Calculated properties

According to r2SCAN meta-GGA, an O atom (bonded to 2 Ga and 1 Zn; 3.70 Å from the defect) at interstitial H (charge -1; as H on metal; nearest metals Ga at 1.8 Å, Zn at 1.8 Å, Zn at 2.0 Å, Ga at 2.7 Å and In at 3.5 Å) in amorphous InGaZnO4 cooled from the melt at 270 K/ps (remark: such values missed their lab check; a learned potential made the glass; usually not the lowest form at this charge) has a quadrupole coupling C_Q of ¹⁷O of 5.44 MHz and a field-gradient asymmetry η of 0.68.